Calculated properties

GGA-PBEsol gives ordered In0.75Ga0.25N in C2/m, No. 12 (remark: doubtful: the gap is so narrow that the bands may be inverted) a mean electron effective mass of 0.08 electron masses.